{"compound": "am-InGaZnO4 with a surface OH concentration of 6.9 per nm²", "system": "C atom (bonded to 3 H and C; one of 3 alike) of intact adsorbed AlEt3, at a coverage of 0.86/nm²", "method": "r2SCAN+rVV10", "remark": "one small patch, and a learned potential made the glass; the surface is metastable, as it has a lower form; at best metastable, as a reacted form is lower", "smallest bonded C–H distance [Å]": 1.09, "largest bonded C–H distance [Å]": 1.10, "carbon–carbon bond length [Å]": 1.54, "vertical position with respect to the top non-H surface atom prior to adsorption [Å]": 0.8}
{"compound": "pristine TiN(100)", "system": "tricarbonyl(trimethylenemethane)ruthenium adsorbed on a full inhibitor layer of trichloro(propyl)silane (bound by Si(nPr)Cl3 → SiC3H7Cl2* + Cl*; 1.7 per nm²), less one molecule per cell,, surface cell area 1.78 nm², p = 10 Pa", "method": "transition-state theory on optB88-vdW//r2SCAN+rVV10", "remark": "not checked against measurements; its electronic state is in doubt; with estimated vibrations", "log10 of the equilibrium site occupancy (fraction of sites) by the intact molecule at 250 °C, neglecting reactions": -2.5}
{"compound": "amorphous TiO2 film surface with an areal OH density of 4.1/nm²", "system": "reaction O-H* + HfCl4 → O-HfCl3* + HCl at a full inhibitor layer of acetylacetone (enol) (bound by Hacac + OH* → C5H7O2* + H2O; 2.0 per nm²), less one molecule per cell,, 1.46 nm² supercell", "method": "r2SCAN+rVV10", "remark": "one patch of a glass that a learned potential made", "transition-state H–Cl distance (reacting atoms) [Å]": 1.61, "transition-state Hf–O distance (reacting atoms) [Å]": 2.34, "transition-state O–H distance (reacting atoms) [Å]": 1.13, "transition-state Hf–Cl distance (reacting atoms) [Å]": 3.10}
{"compound": "pair of neutral Cu and Nb atoms in vacuum", "system": "lowest potential curve found, separated-atom asymptote set to zero", "method": "scalar-relativistic r2SCAN", "remark": "not checked against measurements", "E_int at R = 1.3 Å [eV]": 27.33, "E_int at R = 1.4 Å [eV]": 16.69, "E_int at R = 1.5 Å [eV]": 10.00, "E_int at R = 1.6 Å [eV]": 5.759, "E_int at R = 1.8 Å [eV]": 1.240, "E_int at R = 2 Å [eV]": -0.873}
{"compound": "Al3 Ni5", "space_group": "No. 65", "system": "interstitial N atom, cell chosen so that a < b", "method": "DFT-r2SCAN", "Ω_rel (supercell size: 192 sites) [Å^3]": 8.6, "shortest defect–Ni distance [Å]": 1.85, "Bader charge of the N defect atom [e]": -2.04}
{"compound": "amorphous In-Zn-O with In:Zn = 1:1", "system": "Zn atom (bonded to 4 O; 3.44 Å from the defect) at an O vacancy (charge +2; the missing O was bonded to 3 In and 2 Zn; nearest metals In at 2.0 Å, In at 2.4 Å, Zn at 2.5 Å, Zn at 2.7 Å and In at 2.7 Å)", "method": "HSE06 on r2SCAN geometries", "remark": "such values missed their lab check; a learned potential made the glass; the sign means little, as η is near 1", "⁶⁷Zn quadrupole coupling C_Q (eQV_zz/h) [MHz]": -18.0}
{"compound": "amorphous HfO2 film surface with an areal OH density of 6.7/nm²", "system": "(cyclopentadienyl)tris(dimethylamido)hafnium adsorbed on a full inhibitor layer of bis(dimethylamino)dimethylsilane (bound by SiMe2(NMe2)2 + H* → SiC4H12N* + C2H7N; 1.7 per nm²), 1.19 nm² supercell", "method": "r2SCAN+rVV10", "remark": "one patch of a glass that a learned potential made", "shortest H···H distance between the molecule and an inhibitor [Å]": 1.95, "height of the precursor Hf atom above the topmost heavy atom of the undisturbed layer [Å]": 0.7, "net Bader charge of the adsorbed molecule [e]": 0.02}
{"compound": "cubic Y2O3", "space_group": "Ia-3", "system": "La on Y's site, on the 8a site with 6 O neighbours at a mean 2.28 Å", "method": "DFT-HSE06", "remark": "this charge state isn't settled", "nearest-neighbour La–O distance, charge state +1 [Å]": 2.35, "off-centre displacement of the La atom at charge +1 [Å]": 0.04, "nearest-neighbour La–O distance, charge state -1 [Å]": 2.39, "off-centre displacement of the La atom at charge -1 [Å]": 0.15}
{"compound": "low quartz (silica)", "system": "pair made of an interstitial H atom and P on the Si site, charge 0, C1 symmetry, local vibrational mode: the 3rd highest of 6, a bend or wag of H across its bond to P", "method": "RPBE at r2SCAN's lattice", "remark": "may lie within the host's longitudinal optical band", "harmonic vibrational frequency [cm-1]": 1201}
{"compound": "amorphous In-Ga-Zn oxide (In:Ga:Zn = 3:1:1)", "system": "O atom (bonded to 3 In and 1 Zn; 3.91 Å from the defect) at interstitial H (charge -1; as H on metal; nearest metals In at 1.9 Å, In at 1.9 Å, Ga at 2.7 Å, Zn at 3.0 Å and Zn at 3.0 Å)", "method": "DFT-r2SCAN", "remark": "such values missed their lab check; a learned potential made the glass; usually not the lowest form at this charge; includes a lasting rearrangement of the glass", "¹⁷O QCC (C_Q) [MHz]": 2.47, "η (EFG)": 0.57}
{"compound": "surface reaction Rh(cyclo[CCHCHCHCH])(C2H4)2_ads → Rh(C2H4)2_ads + cyclo[CCHCHCHCH]_ads on Rh(211)", "method": "harmonic transition-state theory on rev-vdW-DF2", "remark": "this method missed its lab check on barriers; no saddle, and the path may rise further", "log10 k_f(200 °C) in s⁻¹": 5.3, "log10 k_f(300 °C) in s⁻¹": 6.8, "log10 k_f(400 °C) in s⁻¹": 7.9}
{"compound": "pair of neutral Fe and In atoms in vacuum", "system": "lowest potential curve found, separated-atom asymptote set to zero", "method": "scalar-relativistic CCSD(T)", "remark": "not checked against measurements", "E_int at R = 2.2 Å [eV]": -0.009, "E_int at R = 2.4 Å [eV]": -0.583}